Simulation summary

Q: What does HSE06-D3(BJ)//r2SCAN+rVV10 give for the reaction Zr-O-H* + InMe3 → Zr-O-InMe2* + CH4 (next cycle's ligand exchange; following O-H* + ZrCl4 → O-ZrCl3* + HCl and then O-ZrCl3* + H2O → O-ZrCl2(OH)* + HCl and then O-ZrCl2(OH)* + H2O → O-ZrCl(OH)2* + HCl and then O-ZrCl(OH)2* + H2O → O-Zr(OH)3* + HCl; the grafted Zr is bonded to one O and one OH of the surface) on α-cristobalite SiO$_2$(101) surface with 4.9 single silanol groups/nm² (cell area 1.63 nm²) (remark: other bonds change too)?
A: The calculated post-reaction bandgap of the thin slab with surface states included and any volatile product desorbed is 5.75 eV, the position of the slab's highest filled level on the vacuum scale following the reaction and release of any volatile product is -6.94 eV and the lowest unoccupied energy level of the product slab with respect to vacuum, without any gaseous by-product is -1.19 eV.

Q: What does HSE06-D3(BJ)//r2SCAN+rVV10 give for the etch step (*Si)2(*SiH)Si• + SF6(g) → (*Si)2(*SiH)SiF + SF5(g) (the dangling bond taking F from SF6) on (2×1)-reconstructed Si(100) surface with each dimer atom capped by a single H (cell area 1.18 nm²) (remark: its k-points omit Γ, so the gap may be too wide)?
A: The calculated E$_{gap}$ (thin slab, incl. surface states, before reaction) is 1.47 eV, the E$_{HOMO}$ (slab, before reaction, vs. vacuum) is -5.29 eV, the lowest unoccupied orbital energy of the initial slab on the absolute vacuum scale is -3.82 eV, the calculated thin-slab bandgap (transition state, surface states included) is 1.08 eV, the calculated E$_g$ (thin slab with surface states, after the step, any gaseous product desorbed) is 2.09 eV and the highest occupied eigenvalue of the reacted slab, referenced to the vacuum level, with no gas-phase products present is -5.70 eV.